{"formula": "adsorbed Hf(HF)NF on Hf/N-terminated HfN(100)", "xc": "rev-vdW-DF2", "remark": "some starts fell apart, so it may be short-lived", "d(Hf–N) in the adsorbate [Å]": 1.90}